Relaxed structures from a DFT study of an ordered monolayer of the phosphonic acid C6H7O3P (R-PO(OH)2 → RPO3H* + ½ H2, R = phenyl) on bare β-Mo2N(001); 3.69 molecules per nm², 2 per cell

They can include metastable forms, forms that only their symmetry keeps from distorting, and reference structures, such as a clean host or a free molecule. Many lattices were held, and may come from another functional. Learned potentials proposed many of the starting structures, and made any amorphous part.

A slab (12 C, 12 H, 24 Mo, 12 N, 6 O and 2 P atoms), relaxed in rev-vdW-DF2 with the first 18 atoms held:
68
Lattice="-3.0036 9.0108 0 -6.0072 0 0 0 0 36" pbc="T T F"
Mo -3.004 0 1
Mo -6.007 3.004 1
Mo -3.004 6.007 1
N -1.502 1.502 1.111
N -4.505 4.505 1.111
N -7.509 7.509 1.111
Mo 0 0 1.221
Mo -3.004 3.004 1.221
Mo -6.007 6.007 1.221
Mo -4.505 1.502 2.975
Mo -1.502 4.505 2.975
Mo -4.505 7.509 2.975
N -3.004 0 3.085
N -6.007 3.004 3.085
N -3.004 6.007 3.085
Mo -1.502 1.502 3.196
Mo -4.505 4.505 3.196
Mo -7.509 7.509 3.196
N -4.507 7.515 5.028
Mo -0.018 0.005 5.061
N -4.507 1.516 5.063
Mo -3.015 3.022 5.125
N -7.5 4.496 5.099
Mo -5.979 6.004 5.125
Mo -3.005 6.007 5.294
Mo -5.993 9.008 5.287
Mo -6.006 3.014 5.367
Mo -7.478 7.544 6.922
N -6.008 0.037 7.109
Mo -4.318 1.489 7.116
Mo -1.472 1.579 7.061
Mo -4.617 4.364 7.099
Mo -4.461 7.431 7.095
Mo -1.723 4.561 7.163
N -6.028 5.976 7.2
N -3.001 3.018 7.846
H -2.986 2.996 8.883
O -5.366 3.789 9.046
O -1.069 1.816 9.136
O -2.184 5.264 9.17
O -4.065 7.108 9.156
O -7.569 7.688 9.175
O -4.593 1.342 9.252
H -7.705 8.684 9.38
P -5.721 2.385 9.601
P -2.708 6.609 9.652
C -5.791 2.551 11.387
C -2.71 6.627 11.437
H -3.887 3.586 11.49
H -1.702 1.578 11.578
H -6.823 5.577 11.574
H -4.606 7.655 11.58
C -0.875 2.053 12.112
C -4.73 3.181 12.058
C -7.639 6.05 12.129
C -3.772 7.219 12.136
C -4.757 3.298 13.448
C -0.898 2.175 13.503
C -7.628 6.076 13.523
C -3.752 7.235 13.531
H -3.931 3.794 13.964
H -1.752 1.79 14.066
H -6.793 5.622 14.062
H -4.58 7.693 14.079
C -5.843 2.79 14.17
C -2.678 6.668 14.222
H -5.863 2.882 15.26
H -2.666 6.684 15.315

A slab (12 C, 12 H, 24 Mo, 12 N, 6 O and 2 P atoms), relaxed in rev-vdW-DF2 with the first 18 atoms held:
68
Lattice="-3.0036 9.0108 0 -6.0072 0 0 0 0 36" pbc="T T F"
Mo -3.004 0 1
Mo -6.007 3.004 1
Mo -3.004 6.007 1
N -1.502 1.502 1.111
N -4.505 4.505 1.111
N -7.509 7.509 1.111
Mo 0 0 1.221
Mo -3.004 3.004 1.221
Mo -6.007 6.007 1.221
Mo -4.505 1.502 2.975
Mo -1.502 4.505 2.975
Mo -4.505 7.509 2.975
N -3.004 0 3.085
N -6.007 3.004 3.085
N -3.004 6.007 3.085
Mo -1.502 1.502 3.196
Mo -4.505 4.505 3.196
Mo -7.509 7.509 3.196
N -4.495 1.495 5.048
N -4.502 7.507 5.044
Mo -5.986 0.003 5.138
Mo -3.02 2.998 5.147
N -1.512 4.514 5.056
Mo -6.011 6.012 5.194
Mo -5.995 3.015 5.297
Mo -2.977 6.022 5.347
Mo -6.038 8.99 5.313
Mo -1.556 1.473 6.945
Mo -4.417 4.563 6.989
Mo -7.56 7.475 7.039
Mo -4.599 1.59 7.117
Mo -7.349 4.398 7.111
Mo -4.564 7.522 7.104
N -0.015 0.004 7.221
N -3.001 3.019 7.247
N -5.995 5.995 7.305
O -5.055 2.121 9.193
O -7.827 7.154 9.182
O -1.521 1.399 9.259
O -7.068 3.859 9.26
O -4.378 7.583 9.311
O -3.568 5.194 9.387
H -1.322 0.433 9.46
H -2.775 4.588 9.477
P -6.425 2.539 9.706
P -3.168 6.744 9.749
H -4.448 1.532 11.547
C -6.368 2.52 11.496
C -3.042 6.726 11.539
H -7.075 7.599 11.557
H -2.273 3.519 11.748
H -4.989 5.807 11.805
C -5.263 1.948 12.145
C -1.413 3.065 12.249
C -7.894 7.211 12.169
C -4.097 6.201 12.303
C -5.215 1.922 13.539
C -1.358 3.036 13.642
C -7.803 7.18 13.561
C -3.996 6.17 13.693
H -4.353 1.476 14.042
H -6.902 7.559 14.052
H -2.175 3.47 14.222
C -6.264 2.463 14.287
H -4.813 5.751 14.285
C -2.848 6.665 14.322
H -6.224 2.437 15.379
H -2.773 6.645 15.412

A slab (12 C, 12 H, 24 Mo, 12 N, 6 O and 2 P atoms), relaxed in rev-vdW-DF2 with the first 18 atoms held:
68
Lattice="-3.0036 9.0108 0 -6.0072 0 0 0 0 36" pbc="T T F"
Mo -3.004 0 1
Mo -6.007 3.004 1
Mo -3.004 6.007 1
N -1.502 1.502 1.111
N -4.505 4.505 1.111
N -7.509 7.509 1.111
Mo 0 0 1.221
Mo -3.004 3.004 1.221
Mo -6.007 6.007 1.221
Mo -4.505 1.502 2.975
Mo -1.502 4.505 2.975
Mo -4.505 7.509 2.975
N -3.004 0 3.085
N -6.007 3.004 3.085
N -3.004 6.007 3.085
Mo -1.502 1.502 3.196
Mo -4.505 4.505 3.196
Mo -7.509 7.509 3.196
N -4.497 1.49 5.047
N -1.51 4.513 5.048
Mo -2.998 2.993 5.13
N -4.506 7.514 5.057
Mo -6.02 6.021 5.166
Mo -9 9.008 5.177
Mo -6.019 2.998 5.294
Mo -2.961 6.033 5.324
Mo -6.013 9.006 5.331
Mo -4.458 4.516 6.929
Mo -1.552 1.479 6.952
Mo -4.587 1.581 7.103
Mo -7.402 4.439 7.117
Mo -7.523 7.517 7.052
Mo -4.475 7.467 7.125
N -2.983 3.002 7.237
N -0.03 0.028 7.282
N -6.002 6.017 7.261
O -5.122 2.133 9.142
O -7.006 3.976 9.215
O -4.48 4.529 9.206
O -7.677 7.469 9.204
O -4.227 7.039 9.294
H -4.493 5.566 9.396
P -5.633 3.496 9.668
H -5.786 0.88 9.815
P -2.972 7.66 9.978
O -0.298 0.157 10.301
H -3.636 2.376 11.385
C -5.6 3.296 11.446
C -2.799 6.967 11.624
H -4.793 6.129 11.741
H -1.563 4.122 11.786
H -6.792 7.738 11.811
C -4.49 2.645 12.013
C -6.709 3.623 12.237
C -3.857 6.318 12.271
C -7.615 7.229 12.321
C -4.5 2.311 13.365
C -6.71 3.28 13.592
C -3.727 5.932 13.608
C -7.495 6.856 13.658
H -3.644 1.79 13.8
H -4.551 5.412 14.102
C -5.615 2.62 14.152
H -1.572 3.524 14.206
H -6.57 7.069 14.199
C -2.549 6.212 14.304
H -5.63 2.336 15.207
H -2.453 5.924 15.353

A slab (12 C, 12 H, 24 Mo, 12 N, 6 O and 2 P atoms), relaxed in rev-vdW-DF2 with the first 18 atoms held:
68
Lattice="-3.0036 9.0108 0 -6.0072 0 0 0 0 36" pbc="T T F"
Mo -3.004 0 1
Mo -6.007 3.004 1
Mo -3.004 6.007 1
N -1.502 1.502 1.111
N -4.505 4.505 1.111
N -7.509 7.509 1.111
Mo 0 0 1.221
Mo -3.004 3.004 1.221
Mo -6.007 6.007 1.221
Mo -4.505 1.502 2.975
Mo -1.502 4.505 2.975
Mo -4.505 7.509 2.975
N -3.004 0 3.085
N -6.007 3.004 3.085
N -3.004 6.007 3.085
Mo -1.502 1.502 3.196
Mo -4.505 4.505 3.196
Mo -7.509 7.509 3.196
N -4.497 1.489 5.031
Mo -5.995 0.004 5.12
Mo -3.014 2.988 5.12
N -1.507 4.514 5.078
N -4.502 7.505 5.051
Mo -6.02 6.027 5.216
Mo -5.995 3.011 5.296
Mo -2.973 6.03 5.331
Mo -6.016 8.997 5.327
Mo -1.517 1.507 6.932
Mo -4.459 4.512 6.974
Mo -7.542 7.523 7.029
Mo -4.535 1.542 7.097
Mo -7.37 4.42 7.138
Mo -4.541 7.49 7.127
N -0.034 0.02 7.201
N -2.978 3.006 7.208
N -6.025 6.025 7.333
O -6.921 3.547 9.094
O -4.498 4.337 9.125
O -4.976 1.817 9.22
O -4.46 7.617 9.259
O -7.902 7.956 9.548
H -7.912 8.959 9.532
P -5.499 3.233 9.606
H -3.57 5.137 9.847
P -3.267 7.319 10.137
O -2.905 5.824 10.317
H -1.341 0.87 10.914
C -5.486 3.377 11.398
H -7.1 4.816 11.405
H -3.858 1.979 11.679
C -3.554 8.039 11.745
C -1.096 0.319 11.827
C -6.36 4.288 12.012
C -4.532 2.692 12.164
H -2.873 6.303 12.837
C -3.264 7.319 12.913
C -1.323 0.893 13.076
H -1.708 1.912 13.137
C -6.274 4.507 13.389
C -4.46 2.91 13.54
H -6.947 5.222 13.868
H -3.733 2.36 14.142
C -1.028 0.179 14.24
C -5.327 3.82 14.152
C -3.51 7.896 14.159
H -3.294 7.333 15.07
H -1.206 0.635 15.217
H -5.265 3.991 15.23

A slab (12 C, 12 H, 24 Mo, 12 N, 6 O and 2 P atoms), relaxed in rev-vdW-DF2 with the first 18 atoms held:
68
Lattice="-3.0036 9.0108 0 -6.0072 0 0 0 0 36" pbc="T T F"
Mo -3.004 0 1
Mo -6.007 3.004 1
Mo -3.004 6.007 1
N -1.502 1.502 1.111
N -4.505 4.505 1.111
N -7.509 7.509 1.111
Mo 0 0 1.221
Mo -3.004 3.004 1.221
Mo -6.007 6.007 1.221
Mo -4.505 1.502 2.975
Mo -1.502 4.505 2.975
Mo -4.505 7.509 2.975
N -3.004 0 3.085
N -6.007 3.004 3.085
N -3.004 6.007 3.085
Mo -1.502 1.502 3.196
Mo -4.505 4.505 3.196
Mo -7.509 7.509 3.196
N -4.508 1.479 5.014
Mo -0.017 0.001 5.113
Mo -3.012 2.985 5.058
N -1.515 4.503 5.149
N -4.527 7.493 5.062
Mo -6.026 6.01 5.162
Mo -2.99 0.001 5.311
Mo -5.998 3.003 5.298
Mo -2.981 6.045 5.327
Mo -1.452 1.607 6.972
Mo -4.571 4.512 6.982
Mo -7.45 7.502 7.031
Mo -4.5 1.486 7.078
N -3.017 3.056 7.113
Mo -4.479 7.47 7.146
N -0.006 0.004 7.181
Mo -7.396 4.563 7.195
N -5.973 6.047 7.809
O -6.897 2.95 8.769
H -5.907 6.081 8.843
O -4.718 1.639 9.161
O -4.692 4.19 9.186
O -4.105 7.264 9.241
O -7.547 7.618 9.183
O -2.405 5.283 9.35
H -3.25 4.702 9.434
P -5.512 2.908 9.511
P -2.723 6.842 9.736
H -1.797 1.972 11.023
C -5.869 2.913 11.27
C -2.757 6.882 11.525
H -4.684 7.855 11.601
C -1.066 2.363 11.737
H -6.841 5.896 11.746
H -4.002 3.874 11.822
C -4.937 3.433 12.181
C -3.855 7.45 12.187
C -7.693 6.351 12.261
C -1.325 2.324 13.107
H -2.265 1.896 13.467
C -5.203 3.393 13.55
C -3.878 7.489 13.581
C -7.723 6.394 13.655
C -6.398 2.834 14.013
H -4.734 7.933 14.095
H -6.892 5.974 14.225
H -4.475 3.805 14.254
C -2.81 6.965 14.314
H -6.604 2.798 15.086
H -2.83 7.001 15.406
